DFT results

Compound & Symmetry & Functional & Result \\
\hline
Al$_5$Ni$_2$Ba & Immm, No. 71 & r2SCAN & unscreened Drude plasma frequency ħω_p 4.49 eV; minimum unscreened plasma energy over polarizations 3.78 eV; first (lowest) plasmon energy 12.56 eV; quasi-static Q$_{LSPR}$ (−ε$_1$/ε$_2$) at 633 nm 0.05; total solar absorptance of an opaque surface 42 %; VLT (10 nm film) 28 % \\
Cu$_2$YLaGeSi & P3m1, No. 156 & r2SCAN & unscreened Drude plasma frequency ħω_p 2.47 eV; minimum unscreened plasma energy over polarizations 1.65 eV; first (lowest) plasmon energy 14.09 eV; quasi-static Q$_{LSPR}$ (−ε$_1$/ε$_2$) at 633 nm 0.25; total solar absorptance of an opaque surface 50 %; VLT (10 nm film) 39 % \\
SnPd$_6$Sr$_2$B & R$\bar{3}$m, No. 166 & r2SCAN & unscreened Drude plasma frequency ħω_p 3.46 eV; minimum unscreened plasma energy over polarizations 3.21 eV; first (lowest) plasmon energy 10.83 eV; quasi-static Q$_{LSPR}$ (−ε$_1$/ε$_2$) at 633 nm 0.00; total solar absorptance of an opaque surface 43 %; VLT (10 nm film) 30 % \\
Cu$_6$Ba$_2$As$_5$ & I4/mmm, No. 139 & r2SCAN & unscreened Drude plasma frequency ħω_p 4.10 eV; minimum unscreened plasma energy over polarizations 2.57 eV; first (lowest) plasmon energy 13.24 eV; quasi-static Q$_{LSPR}$ (−ε$_1$/ε$_2$) at 633 nm 0.17; total solar absorptance of an opaque surface 49 %; VLT (10 nm film) 63 % \\
Ca3Pd4Sn2 & C2/m & r2SCAN & unscreened Drude plasma frequency ħω_p 4.13 eV; minimum unscreened plasma energy over polarizations 2.15 eV; first (lowest) plasmon energy 11.04 eV; quasi-static Q$_{LSPR}$ (−ε$_1$/ε$_2$) at 633 nm 0.69; total solar absorptance of an opaque surface 40 %; VLT (10 nm film) 47 % \\
RhNi$_2$Te$_6$ & P$\bar{3}$1m, No. 162 & r²SCAN+rVV10 & unscreened Drude plasma frequency ħω_p 4.27 eV; minimum unscreened plasma energy over polarizations 3.59 eV; first (lowest) plasmon energy 18.52 eV; quasi-static Q$_{LSPR}$ (−ε$_1$/ε$_2$) at 633 nm 0.23; total solar absorptance of an opaque surface 39 %; VLT (10 nm film) 22 % \\
ZnCu$_3$Sr$_2$ & Fmmm, No. 69 & r2SCAN & unscreened Drude plasma frequency ħω_p 5.02 eV; minimum unscreened plasma energy over polarizations 4.07 eV; first (lowest) plasmon energy 6.40 eV; quasi-static Q$_{LSPR}$ (−ε$_1$/ε$_2$) at 633 nm 0.87; total solar absorptance of an opaque surface 34 %; VLT (10 nm film) 42 % \\
La2Ru2CP2 & C2/m & r2SCAN & unscreened Drude plasma frequency ħω_p 3.19 eV; minimum unscreened plasma energy over polarizations 2.42 eV; first (lowest) plasmon energy 15.92 eV; total solar absorptance of an opaque surface 50 %; VLT (10 nm film) 28 %; width of the energy range where the principal components of Re ε differ in sign 0.00 eV \\
Mg$_5$Sc$_2$Li & I4/mmm, No. 139 & r2SCAN & unscreened Drude plasma frequency ħω_p 4.90 eV; minimum unscreened plasma energy over polarizations 4.59 eV; first (lowest) plasmon energy 11.45 eV; quasi-static Q$_{LSPR}$ (−ε$_1$/ε$_2$) at 633 nm 0.35; total solar absorptance of an opaque surface 36 %; VLT (10 nm film) 26 % \\
La2Zn4AlGe3 & P-4m2 & r2SCAN & unscreened Drude plasma frequency ħω_p 3.87 eV; minimum unscreened plasma energy over polarizations 2.81 eV; first (lowest) plasmon energy 13.58 eV; total solar absorptance of an opaque surface 41 %; VLT (10 nm film) 18 %; width of the energy range where the principal components of Re ε differ in sign 0.00 eV \\
Al$_3$IrSc$_2$ & P6$_3$/mmc, No. 194 & r2SCAN & unscreened Drude plasma frequency ħω_p 2.17 eV; minimum unscreened plasma energy over polarizations 1.68 eV; first (lowest) plasmon energy 17.14 eV; total solar absorptance of an opaque surface 45 %; VLT (10 nm film) 23 %; width of the energy range where the principal components of Re ε differ in sign 0.00 eV \\
Au$_3$Pt & C2/m, No. 12 & r2SCAN & unscreened Drude plasma frequency ħω_p 6.93 eV; minimum unscreened plasma energy over polarizations 6.68 eV; first (lowest) plasmon energy 23.80 eV; quasi-static Q$_{LSPR}$ (−ε$_1$/ε$_2$) at 633 nm 0.56; total solar absorptance of an opaque surface 32 %; VLT (10 nm film) 29 % \\